Calculated properties

r2SCAN+U gives the cesium molybdenum fluoride Cs2MoF4 in P4/mmm a highest magnetic moment on any atom of 2.04 μB, a μ_0M of 0.00 T and an energy gain of the FM state over the most stable alternative spin configuration of -148 meV per magnetic atom.